Simulation summary

Calculations on Se substituting for O in monoclinic HfO₂ (net charge -1, electron spin 1/2, host O site with 3 bonds to Hf averaging 2.08 Å, symmetry close to C1) with r2SCAN on HSE06 geometries yield a net spin on all the Hf atoms of 0.67 electrons, a net spin on all the O atoms of 0.32 electrons and a net spin on all the Se atoms of 0.01 electrons.